Simulation summary

second transition state in the aqueous cleavage of the Si-Si bond of SiH-Si under the dimer of a nine-atom cage cut from Si(100) and capped with H (a cluster model of silicon) by HF, 3 further explicit waters, etchant at 1 mol/L, direct path with no adduct; at this point: 2 H transfers by ωB97M-V/SMD//B3LYP-D4 → IAO charge on the central Si atom 0.73 e, q_IAO(leaving Si) -0.27 e
third transition state in the aqueous cleavage of the Si-Si bond of SiH2(OH)-SiF3 (a cluster model of silicon) by HF, 3 further explicit waters, etchant at 1 mol/L, associative path; at this point: Si-O forms and H transfer by ωB97M-V/SMD//B3LYP-D4 → IAO charge on the central Si atom 1.44 e, q_IAO(leaving Si) 1.36 e
the third transition state in the aqueous cleavage of the Si-H bond of SiH(SiH3)2-H (a cluster model of silicon) by OH⁻, 2 further explicit waters, etchant at 1 mol/L, associative path; at this point: H transfer by ωB97M-V/SMD//B3LYP-D4 → IAO charge on the central Si atom 0.72 e, q_IAO(leaving H) -0.42 e